Computed values

Ba3Ga2Al3 (space group P63/mmc), (10-11) surface, ending in half a plane of Ba over Ba and Al / DFT (r2SCAN) / tensile surface stress averaged over directions 0.6 N/m
intermetallic Fe2AuAl3(100) surface (space group P4/mmm), terminated by half a layer of Al over Fe2Au / DFT (r2SCAN) / tensile surface stress averaged over directions 2.7 N/m